Computed values

[DFT (PBE)] C2Cr2MoN in R-3m, #166: net magnetization = 0.00 μB per atom
[r2SCAN meta-GGA] monoclinic LiMnO2 in C2/m, #12: net magnetization = 0.00 μB per atom
[r2SCAN meta-GGA] Lu5Rh3 in P63/mcm (remark: the magnetic order is undecided): net magnetization = 0.07 μB per atom
[r²SCAN+rVV10] Cl2H2OSe in P1, #1: net magnetization = 0.00 μB per atom
[r²SCAN+rVV10] ClISc in C2/m, #12: net magnetization = 0.00 μB per atom
[DFT (PBE)] Cu3Se4Si in I-42m, #121: net magnetization = 0.00 μB per atom
[DFT (PBE)] BeC2N2 in P-43m, #215: net magnetization = 0.00 μB per atom
[r2SCAN meta-GGA] As2BaOTi2 in P4/mmm, #123: net magnetization = 0.00 μB per atom
[r2SCAN meta-GGA] Fe-Rh compound Fe3Rh5 in P4/mmm, #123: net magnetization = 0.00 μB per atom
[r2SCAN meta-GGA] CInNb2 MAX phase in P63/mmc, #194: net magnetization = 0.00 μB per atom
[r2SCAN meta-GGA] magnesium molybdenum sulfide (MgMo2S4) in P-1, #2: net magnetization = 0.00 μB per atom
[r²SCAN+U] Co2H3O10P2Pb in P-1, #2: net magnetization = 0.00 μB per atom
[r²SCAN+D4] niobium bromide (Nb3Br7) in I4/mmm, #139: net magnetization = 0.00 μB per atom
[r2SCAN meta-GGA] Mn-Pd-Au compound MnPd5Au2 in P4/mmm, #123: net magnetization = 0.00 μB per atom
[r²SCAN+U] BaFeSi2O6 in I4/m: net magnetization = 0.00 μB per atom
[r2SCAN meta-GGA] cobalt nickel silicide (Co2NiSi) in F-43m, #216: net magnetization = 0.89 μB per atom